| crystal | space group | case | method | remark | result |
|---|---|---|---|---|---|
| γ-CuTi-type AgZr | - | - | DFT-PBEsol | - | DOS within ~0.2 eV of EF 0.560 states/eV per atom; mean Fermi speed 4.956 10⁵ m/s |
| MnTiCa2O6 | P4/mmm, tetragonal | - | PET-OMat-S (machine-learned potential) | not the ground state | lowest optical phonon frequency at Γ (imaginary shown as negative) -91.68 cm-1 |
| CrPAs | C2/m, monoclinic | +4.5% shear strain between [010] and [001] | DFT-PBEsol | - | ⟨dNN⟩ 2.337 angstrom; shortest As–neighbor distance in the first coordination shell 2.438 angstrom; longest center-to-vertex distance in the As coordination polyhedron 2.807 angstrom |
| CrHf3N4 | Pm-3m, cubic | on the lattice of Hf3TiN4 | DFT-PBE | - | total magnetic moment per atom 0.43 μB/atom |
| AlGa2SbAs2 | Imm2, orthorhombic | - | PET-OMat-S (machine-learned potential) | - | formation enthalpy -0.27 eV/atom |
| CaI2 | Pnnm, orthorhombic | +0.8% uniaxial strain along [010] | DFT (LDA) | - | energy difference ΔE with respect to the unstrained lattice 0.128 meV/atom; σ (uniaxial, tension positive) 0.143 GPa |
| ZnW6SiSe6 | P-6, hexagonal | +2.25% uniaxial strain along [0001], other dimensions held | GFN1-xTB (tight binding) | - | DOS within ~0.4 eV of EF 0.124 states/eV per atom; energy difference ΔE with respect to the unstrained lattice 9.899 meV/atom; σ (uniaxial, tension positive) 6.795 GPa |
| SnRuSr2O6 | C2/m, monoclinic | +3% shear strain between [010] and [001] | DFT-PBEsol | - | ⟨dNN⟩ 2.094 angstrom; shortest Sn–neighbor distance in the first coordination shell 2.046 angstrom; longest center-to-vertex distance in the Sn coordination polyhedron 2.086 angstrom |
| CoMnTe2S2 | Pm, monoclinic | - | DFT-PBE | - | formation enthalpy -0.23 eV/atom |
| GeSi3 | Imm2 | +0.5% biaxial strain in the (010) plane | GFN1-xTB (tight binding) | - | energy difference ΔE with respect to the unstrained lattice 0.605 meV/atom; average in-plane stress (tensile positive) 0.852 GPa |
| AlPd6Au | P4/mmm | - | EAM (force field) | - | lowest optical phonon frequency at Γ (imaginary shown as negative) 85.37 cm-1 |
| RuNb | R-3m, rhombohedral | - | SevenNet-l3i5 (machine-learned potential) | - | formation enthalpy 0.02 eV/atom |